Ra2CmF8 (C2/m) by r2SCAN meta-GGA => effective mass of electrons along the crystallographic b axis 3.6 m_0, m_e* along c 5.7 m_0
Cs2NaRuCl6 (P-3m1) by r²SCAN+rVV10 => electron mass m* in the basal (ab) plane 7.8 m_0
KCdMnCl6 (C2/c) by r²SCAN+U+rVV10 => effective mass of electrons along the crystallographic b axis 6.3 m_0, electron mass in a direction 27° away from the perpendicular to the b–c plane 18 m_0
Rb2K2OAt2 (I4/mmm) by r²SCAN+rVV10 => electron mass m* in the basal (ab) plane 0.30 m_0, m_e* along c 0.31 m_0
TlMg4Mn6O15 (R32) by r²SCAN+U => electron mass m* in the basal (ab) plane 3.2 m_0, m_e* along c 1.9 m_0
K5PPo (P4/mmm) by r²SCAN+rVV10 => electron mass m* in the basal (ab) plane 0.20 m_0, m_e* along c 0.22 m_0
AgMgF3 (R-3c) by r2SCAN meta-GGA => electron mass m* in the basal (ab) plane 0.48 m_0, m_e* along c 0.51 m_0
RbHgScF6 (P312) by r2SCAN meta-GGA => electron mass m* in the basal (ab) plane 0.86 m_0, m_e* along c 1.4 m_0
KFeZrSe3 (P2_1/m) by r²SCAN+rVV10 => effective mass of electrons along the crystallographic b axis 0.34 m_0, electron effective mass along a 2.2 m_0, electron effective mass perpendicular to the ab plane 28 m_0
Ca4MgS5 (Immm) by r2SCAN meta-GGA => effective mass of electrons along the crystallographic b axis 0.45 m_0, electron effective mass along a 0.45 m_0, m_e* along c 0.48 m_0
SmCuPCl (R-3m) by r²SCAN+rVV10 => electron mass m* in the basal (ab) plane 0.59 m_0, m_e* along c 1.0 m_0
C11H21AlO6 (P-1) by r²SCAN+rVV10 => electron mass in a direction 30° away from the perpendicular to the b–c plane 9.9 m_0, effective mass m_n* for electrons 19° away from the c axis 15 m_0
Na3Sc(BO3)2 (P2_1/c) by r2SCAN meta-GGA => effective mass m_n* for electrons 12° away from the c axis 0.44 m_0, effective mass of electrons along the crystallographic b axis 0.82 m_0, electron mass in a direction 12° away from the perpendicular to the b–c plane 0.86 m_0
SrCaMnTiO6 (P4mm) by r²SCAN+U => electron mass m* in the basal (ab) plane 0.28 m_0
C24H40N2Si2 (P-1) by r²SCAN+rVV10 => electron effective mass at 6° from [110] 4.2 m_0, conduction-band effective mass along the [1−10] axis 9.5 m_0
CsSrCuBr4 (P2_1/m) by r²SCAN+rVV10 => m_e* along c 0.33 m_0, effective mass of electrons along the crystallographic b axis 0.35 m_0, effective electron mass along a* 0.38 m_0
Rb2PbSn2Se4 (C2/m) by r²SCAN+rVV10 => effective mass of electrons along the crystallographic b axis 0.22 m_0, electron mass in a direction 10° away from the perpendicular to the b–c plane 0.46 m_0, effective mass m_n* for electrons 10° away from the c axis 0.86 m_0
Ac2CuOsO8 (P-1) by r2SCAN meta-GGA => effective mass m_n* for electrons 5° away from the c axis 0.55 m_0, electron mass in a direction 5° away from the perpendicular to the b–c plane 3.9 m_0, effective mass of electrons (7° from the normal to the a–c plane) 19 m_0
AgScSe2 (P-42_1m) by r2SCAN meta-GGA => electron mass m* in the basal (ab) plane 2.0 m_0, m_e* along c 0.65 m_0
manganese tetraborate (Cmcm) by r²SCAN+U => m_e* along c 23 m_0
Sr4MgFe2O6S2 (P-4m2) by r2SCAN meta-GGA => electron mass m* in the basal (ab) plane 11 m_0
Ra(NH3)2(BH4)2 (Pnc2) by r²SCAN+rVV10 => electron effective mass along a 0.55 m_0, effective mass of electrons along the crystallographic b axis 0.56 m_0, m_e* along c 0.71 m_0
SrCa8Bi6 (R-3) by r²SCAN+rVV10 => electron mass m* in the basal (ab) plane 0.67 m_0, m_e* along c 0.81 m_0
SrInI2Br (Cmcm) by r²SCAN+rVV10 => electron effective mass along a 0.36 m_0, m_e* along c 0.56 m_0, effective mass of electrons along the crystallographic b axis 1.3 m_0